Calculated properties

The reaction C2H5* + H* → C2H6(g) (recombinative desorption) at two top atoms that face each other across a trough (Ga-C2H5 and N-H) on otherwise clean GaN(10-10) (1.32 nm² cell) was studied in transition-state theory on r²SCAN+rVV10 (remark: this method missed its lab check on barriers), where its log10 of the rate constant of crossing the barrier in s⁻¹ (from the start of the path, 700 °C) equals 5.9, its log10 of the rate constant of crossing the barrier in s⁻¹ (from the start of the path, 900 °C) equals 7.1 and its log10 of the rate constant of crossing the barrier in s⁻¹ (from the start of the path, 1100 °C) equals 8.0.

the Si2H6* → 2SiH3* step on Si-terminated NbSi2(10-12) + 13.7 Si/nm² (1.53 nm² cell) was studied in r²SCAN+rVV10//rev-vdW-DF2 (remark: the same calculation in rev-vdW-DF2 missed its lab check on clean surfaces' barriers; the layer has a lower arrangement that the search missed), where its activation barrier from the adsorbed reactant equals 0.92 eV, its reverse activation barrier from the separately adsorbed products equals 2.14 eV and its energy of the transition state relative to the gas-phase reactant equals 0.49 eV.